First-principles data

GGA-PBE predicts that W2CrO9 [Cmmm, No. 65] has a formation energy from the elements of -1.85 eV/atom.

PBE+D3(BJ) predicts that SiGe3 [P3m1, No. 156] has a formation energy from the elements of 0.04 eV/atom.

LAK gives Pb2SnTiO6 [P4/mmm, No. 123] (remark: doubtful: it includes the strain energy of another functional's geometry) a formation energy from the elements of -2.19 eV/atom.

r²SCAN predicts that InGa2Sb2As [Cm, No. 8] has a formation energy from the elements of -0.27 eV/atom.

PET-OMat-S (machine-learned potential) predicts that CsAgH2 [R-3m, No. 166] has a formation energy from the elements of 0.32 eV/atom.

GGA-PBEsol gives Sr2Hg4CdAl [R-3m, No. 166] a formation energy from the elements of -0.37 eV/atom.

vdW-DF-cx predicts that In2Ga2P3Sb [Amm2, No. 38] has a formation energy from the elements of -0.16 eV/atom.

PET-OMat-S (machine-learned potential) gives CeRhCd2In3 [P-4m2, No. 115] a formation energy from the elements of -0.35 eV/atom.